Simulation summary

DFT-HSE06 predicts that NiIr2 (Immm) has a calculated Eg of 0.00 eV.